Simulation summary

Calculations on neutral Hf_V (site 1 of 2) in HfV3C4 (space group R-3m, No. 166) (32 atoms per supercell, pure elements as reference) with PBEsol yield a formation energy of -0.24 eV.

Calculations on neutral H_i in barium bromide (space group P31m, No. 157) (27-atom cell, Br-rich growth conditions) with PBEsol+D3 (remark: doubtful: it includes the strain energy of another functional's geometry) yield a formation energy of 1.95 eV.